Task: estimate the DFT-HSE06 result for a Pb_W center in Al12W (space group Im-3) (substituted fraction x = 1/4) (remark: doubtful).
Answer: energy of substitution 3.64 eV

Task: estimate the PET-OMat-S (machine-learned potential) result for a Zn_Pd center (site 1 of 5) in AgPd14Nb (space group P4/mmm) (substituted fraction x = 1/28).
Answer: energy of substitution -1.32 eV

Task: estimate the BEEF-vdW result for P substituting for N in Sr3NBi (space group Pm-3m) (1 in 7) (remark: doubtful: it includes the strain energy of another functional's geometry).
Answer: energy of substitution -0.22 eV

Q: What does r2SCAN+rVV10 give for a Sn_Ni center (site 1 of 2) in IrNi2MgO6 (space group R3) (substituted fraction x = 1/8) (remark: doubtful: it includes the strain energy of another functional's geometry)?
A: The energy of substitution is -1.79 eV.

Task: estimate the DFT-PBEsol result for a Cl_S center (site 2 of 3) in AlPS3Se (space group P1) (substituted fraction x = 1/18).
Answer: energy of substitution 0.14 eV

Task: estimate the DFT-PBEsol result for a Sb_Zn center in ZnSr2TeO6 (space group C2/m) (substituted fraction x = 1/4).
Answer: energy of substitution 2.26 eV

Task: estimate the DFT-r2SCAN result for an Ag_Zn center (site 2 of 3) in Zn4PdPt3Ca2 (space group C222) (substituted fraction x = 1/12).
Answer: energy of substitution 0.90 eV

Task: estimate the DFT-r2SCAN result for a Zr_Lu center in Ga12NiLu4 (space group Im-3m) (substituted fraction x = 1/8) (remark: doubtful).
Answer: energy of substitution 0.43 eV